Computed values

## MgAl4SiP6 (C222)
r2SCAN meta-GGA results
volume: 20.6 Å^3/atom

## lithium beryllium phosphide (LiBeP) (F-43m, no. 216), bands: hse06, direction: fastest, kelvin: 300, field: 100, length: 50, screening: 0.054, deformation: 0.71
ensemble Monte Carlo (on r2SCAN's valleys corrected by HSE06, with an input set by hand) results
remark: with an input chosen by hand
maximum of the electron velocity–field curve: 2.09 10⁷ cm/s
applied field needed to bring electrons to 90% of their highest drift velocity: 110 kV/cm
electric field at peak electron drift velocity: 170 kV/cm
relative decrease in electron velocity between the peak-velocity field and twice that field: 22 %
v_drift (electrons, F = 100 kV/cm): 1.80 10⁷ cm/s
average carrier energy for electrons under a 100 kV/cm applied field: 0.120 eV

## Li3MgHf8Zr4N16 (P4/mmm, no. 123)
r2SCAN, from the optical spectrum results
plasma frequency ωp of the free electrons: 4.87 eV

## hafnium nitride (HfN) (P6_3/mmc, no. 194)
r2SCAN, for the best-conducting or the mean polarisation results
remark: above a zero of ε1 at 0.43 eV that is too damped to count
energy ħω_pl of the lowest plasma resonance (highest-conductivity or mean polarisation): 3.40 eV

## Ba3Pt4As4 (Immm), (013) surface
r2SCAN meta-GGA results
specific surface energy: 0.70 J m⁻²

## intermetallic Pd2AgCd (I4/mmm, no. 139)
r2SCAN meta-GGA results
total magnetic moment per atom: 0.00 Bohr magnetons per atom

## sodium beryllium selenide (Na2BeSe2) (Ibam, no. 72)
r2SCAN+rVV10 results
total magnetic moment per atom: 0.00 Bohr magnetons per atom

## bismuth molybdenum oxide (Bi6MoO12) (R-3, no. 148)
r2SCAN meta-GGA results
total magnetic moment per atom: 0.00 Bohr magnetons per atom